TPSS predicts that W$_{2}$S$_{5}$O (I4/mmm, No. 139) (remark: doubtful: it includes the strain energy of another functional's geometry) has an energy of mixing from WO3 and WS3 in the Pm-3m structure of 48.12 meV/atom.